Computed values

Q: What does r²SCAN give for Ti$_2$BC (space group #38) (remark: doubtful: the cell and its end members may not have kept one structure)?
A: The energy of mixing from TiB and TiC in the Cmcm structure is 168.6 meV/atom.

Task: estimate the SevenNet-l3i5 (machine-learned potential) result for Ti$_4$B$_3$C (space group #8) (remark: doubtful: the cell and its end members may not have kept one structure).
Answer: energy of mixing from TiB and TiC in the Cmcm structure 71.87 meV/atom